First-principles data

## CH3 coadsorbed with acac on Mo(321) (acac preadsorbed at 1.8 nm⁻²), 1.67 nm² cell, acac: acetylacetonate
rev-vdW-DF2 results
remark: this method missed its lab check on clean surfaces; the layer has a lower arrangement that the search missed; the clean surface's cell may differ in width
weakening of adsorption relative to the clean surface (positive if weaker): 0.02 eV

## COOH adsorbed on Ru(0001) precovered with 1.3 hfac per nm², 1.59 nm² cell, hfac: hexafluoroacetylacetonate
rev-vdW-DF2 results
remark: this method missed its lab check on clean surfaces; the clean surface's cell may differ in width
weakening of adsorption relative to the clean surface (positive if weaker): -0.09 eV